DFT results

PbCdSeTe (R3m) | r2SCAN meta-GGA | formation energy from the elements -0.54 eV/atom